| formula | system | functional | remark | result |
|---|---|---|---|---|
| HfF4(100) | ligand transfer F* + BBr3 → Br* + BFBr2, which hands Br to a top Hf atom (originally bonded to 6 F), 1.52 nm² slab cell | r2SCAN+rVV10 | not checked against measurements | energy of adsorption before the reaction step (negative if bound) -0.73 eV; ΔE_rxn (separated reactants → separated products) -0.45 eV; ΔE_rxn (separated reactants → adsorbed products, before desorption) -0.67 eV; energy to desorb the gaseous product 0.22 eV |
| stepped silicon (001)-(2×1) surface, rebonded SB edge structure, all other surface sites capped by H | reaction PH3(g) → PH2* + H* (dissociative adsorption) at two neighbouring rebonded atoms at a step's foot (bare Ge and bare Ge), in-plane supercell area 4.73 nm² | RPBE//r2SCAN+rVV10 | not checked against measurements | energy of adsorption before reaction, with negative values for bound states -0.58 eV; reaction energy from separated reactants to product -1.48 eV |
| Si(100)-(2×1), with one Cl on each dimer atom | etch step (*Ge)(*Si)SiCl2 + HCl(g) → (*Si)SiCl3 + *GeH (HCl breaking the Si-Ge back bond; once the site has reacted with 1 Cl2; Ge in place of one of the site's Si neighbours), 1.18 nm² cell | HSE06-D3(BJ)//r2SCAN+rVV10 | not checked against measurements; includes the strain of a crowded layer | energy of adsorption before the reaction step (negative if bound) -0.14 eV; reaction energy relative to the separated reactants -0.86 eV |
| α-cristobalite SiO2(101) with 4.9 single silanols per nm² | etch step (*O)Si(OH)3 + H2O(g) → *OH + Si(OH)4(g) (H2O breaking the last Si-O back bond; once the site has reacted with 2 H2O), 1.63 nm² cell | rev-vdW-DF2//r2SCAN+rVV10 | not checked against measurements | energy change on adsorption of the intact reactant (negative if bound) -0.77 eV; ΔE (separated reactants → separated products) 0.72 eV; E(separated products) − E(separated reactants) at the best site found 0.61 eV; ΔE (separated reactants → adsorbed products) -0.36 eV; E_des of the gaseous product 1.08 eV |
| clean anatase TiO2 (001) slab | etch step CHF3(g) → CF2 (near the surface, with no covalent bond to it) + F (on 1 Ti) + H (on 1 O) (CHF3 breaking its C-F bond), 1.28 nm² slab cell | rev-vdW-DF2//r2SCAN+rVV10 | not checked against measurements | energy of adsorption before the reaction step (negative if bound) -0.38 eV; reaction energy relative to the separated reactants 0.07 eV |
| 4H-SiC(0001), with one H on each top Si atom | etch step (*C)3SiH + H(g) → (*C)2SiH2 + *C• (H• breaking the Si-C back bond, from the Si side), 0.98 nm² cell | HSE06-D3(BJ)//r2SCAN+rVV10 with a ωB97M-V cluster correction | not checked against measurements; on the hexagonally stacked one of this polytype's two terraces | energy change on adsorption of the intact reactant (negative if bound) 0.05 eV; product energy relative to the separated reactants 0.58 eV |
| clean (2×2)-reconstructed AlN(0001) with aluminum adatoms | reaction C3H8(g) → CH(CH3)2* + H* (dissociative adsorption; CH(CH3)2 goes to the Al rest atom and H to the Al adatom) at an adatom and the nearest rest atom (bare Al and bare Al), in-plane supercell area 1.00 nm² | rev-vdW-DF2//r2SCAN+rVV10 | not checked against measurements | energy of adsorption before reaction, with negative values for bound states -0.25 eV; reaction energy from separated reactants to product -0.49 eV; E_rxn at the most stable site found (product vs. separated reactants) -0.75 eV |
| Ge(110) with H termination away from the reaction site | reaction Si3H8(g) → Si2H5* + SiH3* (dissociative adsorption) at two bonded surface atoms (bare Ge and bare Ge), in-plane supercell area 1.36 nm² | r2SCAN+rVV10 | not checked against measurements | energy of adsorption before reaction, with negative values for bound states -0.54 eV; reaction energy from separated reactants to product -1.99 eV |
| β-Si3N4(10-10) with 4.5 NH2 and 4.5 NH per nm² | etch step (*N)3Si(OH) + H2O(g) → (*N)2Si(OH)2 + *NH (H2O breaking the Si-N back bond), 1.32 nm² cell | rev-vdW-DF2//r2SCAN+rVV10 | not checked against measurements | energy change on adsorption of the intact reactant (negative if bound) -0.59 eV; reaction energy E_rxn of product formation at the best site located, referenced to infinitely separated reactants -0.27 eV |
| hydroxylated ZrO2 (monoclinic) (-111), 4.5 bridging OH/nm^2 | reaction O-Zr(NEtMe)3* + H2O → O-Zr(NEtMe)2(OH)* + HNEtMe (co-reactant's ligand exchange; following O-H* + Zr(NEtMe)4 → O-Zr(NEtMe)3* + HNEtMe; the grafted Zr is bonded to two O of the surface), in-plane supercell area 1.33 nm² | rev-vdW-DF2//r2SCAN+rVV10 | not checked against measurements | energy of adsorption before reaction, with negative values for bound states -1.05 eV; ΔE_rxn from the separated reactants to the separated products -0.70 eV; E(separated products, best site found) − E(separated reactants) -0.88 eV; ΔE_rxn from the separated reactants to the adsorbed products, prior to desorption -0.79 eV; desorption energy of the volatile product 0.09 eV |
| hydroxylated (0001) surface of α-Al2O3 with a bridging OH density of 15.3 nm⁻² | reaction O-H* + SiMe3(OMe) → O-SiMe3* + MeOH (first ligand exchange), in-plane supercell area 1.37 nm² | HSE06-D3(BJ)//r2SCAN+rVV10 | not checked against measurements | energy of adsorption before reaction, with negative values for bound states -0.80 eV; ΔE_rxn from the separated reactants to the separated products 1.44 eV; E(separated products, best site found) − E(separated reactants) -0.19 eV; ΔE_rxn from the separated reactants to the adsorbed products, prior to desorption 0.75 eV; desorption energy of the volatile product 0.70 eV |